Sr2Zn4Ga3Ge (space group No. 21), V_Ga^{0} defect (4-fold site), 30-atom cell by DFT (PBEsol) -> DOS within ~0.4 eV of E_F 0.349 states/eV per atom
ZrSiP2 (space group No. 1), As_P defect (next to 1 Si), 1 in 14 by DFT (PBEsol) -> substitutional energy 0.5 eV
PrZnSbO (space group No. 129), (1 0 1) surface, 7.5 Å film by PET-OMat-S (machine-learned potential) -> E_surf 0.6 J m⁻²
WCo2Ga (space group No. 123) by r2SCAN meta-GGA -> DOS within ~0.4 eV of E_F 0.546 states/eV per atom
Y2FeGa6 (space group No. 225), (1 1 1) surface, 19.8 Å film by r2SCAN meta-GGA (remark: doubtful) -> E_surf 1.1 J m⁻²
Rb2MnHgCl6 (space group No. 139), Se_Cl defect, 1 in 18 by r2SCAN meta-GGA (remark: not the ground state) -> net spin magnetisation per cell 14 μ_B, maximum site-projected spin moment 4.368 μ_B
FeCoAl2 (space group No. 123), Zn_Co defect, 1 in 8 by r2SCAN meta-GGA (remark: doubtful) -> DOS within ~0.4 eV of E_F 0.480 states/eV per atom, spin polarisation of the electronic states near the Fermi level -42.92 %, net spin magnetisation per cell 4.13 μ_B, maximum site-projected spin moment 1.414 μ_B
Ru2ZnAl3 (space group No. 123), Mg_Zn defect, 1 in 4 by rMS-RPBEl -> DOS within ~0.4 eV of E_F 0.312 states/eV per atom
ordered Cd0.2Zn0.8Se0.8Te0.2 (space group No. 5) by HSE06 hybrid DFT -> calculated electronic band gap 1.6 eV
ZrFeOs2B2 (space group No. 65) by WC -> calculated electronic band gap 0.0 eV
Na2AgPO4 (space group No. 121) by SevenNet-0 (machine-learned potential) -> G_H 18.17 GPa, Young's modulus (Voigt–Reuss–Hill average) 49.11 GPa, elastic modulus C11 85.74 GPa, elastic modulus C12 48.86 GPa, elastic modulus C13 40.94 GPa, elastic modulus C33 68.24 GPa
Sn3Si2 (space group Cm), Ge substituting for Si (next to 1 Si and 3 Sn), 1 in 12 by r2SCAN meta-GGA -> DOS within ~0.4 eV of E_F 0.068 states/eV per atom